supported Au_5 cluster on bare θ-TaN(0001), Ta-terminated, lowest in energy among the heaped or upright isomers; DFT (PBEsol); minimum intra-cluster Au-Au bond length 2.72 Å; d$_{min}$ to surface Ta 2.68 Å; net atomic charge summed over the cluster, Bader method -2.56 e; m$_s$ of the cluster (Hirshfeld, net) 0.0 Bohr magnetons; cluster adhesion energy referenced to the unrelaxed gas-phase cluster in its supported shape (positive means bound) 14.08 eV